Calculated properties

Crystal	Space group	Functional	Remark	Formation energy [eV/atom]	measured
ullmannite-type IrBiTe	-	PET-MAD-S 1.6 (machine-learned potential)	-	-0.3	-
Fe2Ga8AlIn	I4/m, No. 87	vdW-DF2	-	0.1	-
BaMg2P2O8	P-3	PBEsol	-	-2.8	-
HgZn4S3Te2	Cm, No. 8	r2SCAN	-	-0.7	-
BaSr3O8	Pmm2, No. 25	vdW-DF-cx	doubtful: it includes the strain energy of another functional's geometry	-2.1	-
Nb4Mn4Ru4Al3Ga	P-43m, No. 215	OFR2	doubtful: it includes the strain energy of another functional's geometry	-0.4	-
MgPb2S3	Immm, No. 71	MS1	doubtful: it includes the strain energy of another functional's geometry	-0.8	-
Ti6MoCu	I4/mmm, No. 139	r2SCAN+SOC	doubtful: it includes the strain energy of another functional's geometry	0.0	-
Pt2Cu3Al2	R3m, No. 160	r2SCAN	-	-0.2	-
AlGa4P2As3	Cm, No. 8	PBEsol	-	-0.4	-
Pd3Al	I4/mcm, No. 140	PET-OMat-S (machine-learned potential)	-	-0.6	-
TiNbCAs	P-3m1	r2SCAN+D3(BJ)-ATM	-	-1.0	-
RuAsTe	P21/c, No. 14	HSE06	doubtful: it includes the strain energy of another functional's geometry	-0.6	-
zinc metatitanate	Cmc21, No. 36	r2SCAN+rVV10	-	-2.6	ZnTiO3 (R-3): formation enthalpy = -309.1 kcal/mol, or -2.681 eV/atom (298 K)
Mg3Y3CuGe2	P-62m, No. 189	HSE06	doubtful: it includes the strain energy of another functional's geometry	-0.7	-
TiNbMo2N4	P-6m2, No. 187	MACE-MPA-0 (machine-learned potential)	-	-0.8	-